With r2SCAN, we obtain for the Si_In–P_In center in InP (in the q = +1 charge state) a q_Bader(P) for one atom 4.4 Å from the defect center of -1.04 e, a q_Bader(In) for one atom 4.6 Å from the defect center of 0.82 e, an average Bader charge of 2 In atoms 5.4 Å from the defect center of 0.82 e and an average Bader charge of 2 In atoms 5.5 Å from the defect center of 0.83 e.